{"compound": "α-quartz SiO2(0001) with 9.7 geminal silanols per nm², after adding 5.6 HF per nm²", "system": "one impact of a neutral 25 eV Ar atom, incident along the normal, aimed at a point 0.1 Å from the highest Si atom, on a line that passes 0.63 Å from O 3.1 Å above the top and 0.63 Å from H 2.6 Å above the top, slab at 0 K", "method": "r2SCAN molecular dynamics", "remark": "not checked against measurements; one trajectory, not a mean", "exit angle of the O2H4 (stretched, or already in pieces) (from the loose H3O and H2O) ejected from the front (from the normal) [degrees]": 51, "exit angle of the H2O (loose before the impact) ejected from the front (from the normal) [degrees]": 34, "polar exit angle θf of scattered Ar, measured from the normal [degrees]": 52, "total scattering angle of reflected Ar with respect to the incident beam direction [degrees]": 128}
{"compound": "reaction of MoO2(NH2)Br with NH3 to form MoO2(NH2)2 and HBr in the gas phase", "method": "transition-state theory with Eckart tunneling on PW6B95-D3(BJ)//ωB97X-D3(BJ)", "remark": "the same calculation in ωB97M-V missed its lab check on rates", "base-10 logarithm of the limiting high-pressure rate constant k∞ in cm³ molecule⁻¹ s⁻¹ at 100 °C": -22.2, "base-10 logarithm of the limiting high-pressure rate constant k∞ in cm³ molecule⁻¹ s⁻¹ at 200 °C": -20.3, "base-10 logarithm of the limiting high-pressure rate constant k∞ in cm³ molecule⁻¹ s⁻¹ at 300 °C": -19.1, "base-10 logarithm of the limiting high-pressure rate constant k∞ in cm³ molecule⁻¹ s⁻¹ at 400 °C": -18.2}
{"compound": "cluster of 6 Co atoms on the bare GaN(10-10) surface", "system": "lowest form found, unreacted with the surface", "method": "rev-vdW-DF2", "remark": "the same calculation in r2SCAN+rVV10 missed its lab check; the intact adatom is only metastable", "energy gain per atom on clustering of isolated adatoms (positive if clustering is favorable) [eV]": 1.03, "detachment energy of one atom to an isolated adatom [eV]": 1.23}
{"compound": "Nb_6 on OH-covered monoclinic HfO2(-111) (terminal OH: 2.3 nm⁻², bridging OH: 2.3 nm⁻²)", "system": "unreacted with the surface", "method": "rev-vdW-DF2", "remark": "the same calculation in r2SCAN+rVV10 missed its lab check; rests on an intact structure that is metastable against reacting with the surface; the flat form isn't level", "energy of the heaped or upright form relative to the flat-lying form [eV]": -1.34}
{"compound": "reaction of Rh(NH2)F5 with NH3 to form Rh(NH2)2F4 and HF in the gas phase", "method": "ωB97X-D3(BJ)", "remark": "spin-contaminated", "first reactant's reacting Rh–F bond length [Å]": 1.83, "MBO(Rh–F) for the reacting bond in the first reactant": 0.88, "q_Hirshfeld(Rh) in the first reactant [e]": 0.88}
{"compound": "m-ZrO2", "system": "zirconium-site iridium, net spin 3 μB at charge +2 and 2 μB at charge +1", "method": "HSE", "remark": "the spin is unsure", "configuration-coordinate difference ΔQ between the q = +2 and q = +1 equilibrium geometries [amu^½ Å]": 1.68, "largest single-atom relaxation between charge states +2 and +1 [Å]": 0.16}
{"compound": "β-Si3N4", "system": "iridium interstitial, charge +2, spin 1/2, about Ci symmetry, nucleus: Si with 4 N at 1.70 to 1.78 Å, 2.84 Å from the atom with the most spin, mean of 2 alike", "method": "r2SCAN on HSE06 geometries", "remark": "the isotropic part lacks core polarization", "isotropic ²⁹Si hyperfine parameter A_iso [MHz]": 3.15, "anisotropic HF interaction constant b for ²⁹Si (defined by A∥ = a + 2b) [MHz]": -0.58}
{"compound": "WO3", "space_group": "No. 14", "system": "arsenic interstitial, in the growth that favours it most, with chemical potentials relative to the elements of 0 eV for As", "method": "r2SCAN with HSE06 band edges", "remark": "a lower state may be missing; an unsure finite-size correction; not checked against measurements", "defect formation energy at the valence band maximum (q = +5) [eV]": -10.07}
{"compound": "clean Ru(0001)", "system": "band of the symmetric Ru-C stretch of CH3 bonded to three Ru (one mode per cell) at the reacting site before the step Me* + H* → CH4 (earlier: CH4 dissociates at a bond to H), 1.0 nm² cell", "method": "rev-vdW-DF2", "remark": "not checked against measurements", "IIR per cell (E ⊥ surface) [km/mol]": 0.4}
{"compound": "cubic Y2O3", "space_group": "No. 206", "system": "yttrium-site zinc, charge -2, spin 1/2, on the Y site with 6 O at a mean 2.28 Å, about C1 symmetry, nucleus: Y with 6 O at 2.25 to 2.35 Å, 3.17 Å from the atom with the most spin", "method": "HSE", "remark": "this charge is never the stable one; the isotropic part lacks core polarization", "A_iso(⁸⁹Y) [MHz]": -21.0, "⁸⁹Y dipolar hyperfine coupling constant T (A∥ = A_iso + 2T) [MHz]": -2.28}
{"compound": "cubic diamond (C)", "system": "substitutional gold impurity, charge +1, spin 1, about C3v symmetry, nucleus: C with 3 C at 1.50 Å and 1 Au at 1.90 Å, 1.9 Å from the atom with the most spin", "method": "DD-PBE0 on HSE06 geometries", "A_iso(¹³C) [MHz]": -3.18, "¹³C anisotropic hyperfine parameter b (A∥ = a + 2b) [MHz]": -1.29, "local spin population from Voronoi analysis [electrons]": -0.003}
{"compound": "intact Al–O bond close to the Al2SiO5/GaN(0001) interface", "system": "1.4 Å into the amorphous Al2SiO5 from interface 1, the Ga face, (0001), of GaN against Al2SiO5, total charge 0, reaction: among the atoms of Al-O + HF, a step that breaks O-H, O-Al, O-Al, Al-F, Al-O and Al-F and forms O-H, Al-O, Al-F and Al-O", "method": "HISS + transition-state theory with a kT/h prefactor", "remark": "one path at one site in one model; a more direct path may be much lower; an end point may not be fully relaxed; more than one step, with one saddle converged; not checked against measurements", "base-10 logarithm of the zero-point-corrected forward rate in s⁻¹ at 125 °C": -0.9, "base-10 logarithm of the zero-point-corrected forward rate in s⁻¹ at 400 °C": 5.0}